Task: estimate the TASK result for a near-interface O_i at the Al$_{0.25}$Ga$_{0.75}$N(0001)/Al$_2$O$_3$ interface (0.5 Å into the Al0.25Ga0.75N from interface 1, the Ga face, (0001), of Al0.25Ga0.75N against Al2O3, bonded to 1 Al + 3 Ga at charge +2, bonded to 1 Al + 2 Ga at charge -2) (remark: one site in one model; includes a wider rearrangement of the stack; the defect moves or rebonds away from this site; the same calculation in HSE06 missed its lab check).
Answer: U_eff (q = +1) 0.06 eV

Task: estimate the harmonic transition-state theory on RPBE//rev-vdW-DF2 result for the reaction Al(CH3)3* → Al(CH3)2* + CH3* on Al/Ni-terminated NiAl(110) precovered with 3.0 (EtCp) per nm² (supercell area of 1.64 nm²) (remark: it may split as it lands; the saddle has no imaginary mode on a rigid slab; the layer rearranges into a higher form than its reference, and a lower one may exist; the reactant is unbound in this method, so this means little).
Answer: log10 of the forward rate constant in s⁻¹ at 200 °C 5.8, log10 of the forward rate constant in s⁻¹ at 300 °C 6.8 and log10 of the forward rate constant in s⁻¹ at 400 °C 7.5

Q: What does PBEsol ΔSCF on r2SCAN+rVV10 geometries give for a Si atom (bonded to 3 H and N) of intact adsorbed SiH3(NMe2) on bare CoSi2(111), ending in a Si-Co-Si trilayer (coverage 0.91 per nm²) (remark: not checked against measurements; at best metastable, as a reacted form is lower)?
A: The core-level Si 2p3/2 binding-energy shift (relative to Si bonded to 3 H and N in gaseous SiH3(NMe2), after adding the adsorbate-free surface's work function) is -0.28 eV.

Q: What does DD-PBE0 + transition-state theory with r2SCAN prefactors give for H_i in a-In-Ti-O (In:Ti = 5:1) (remark: a learned potential made the glass; the activation energy is too high, to judge by measurements on In-Ga-Zn oxides)?
A: The sample-to-sample standard deviation of the diffusion activation energy, charge +1, 100–400 °C is 0.16 eV.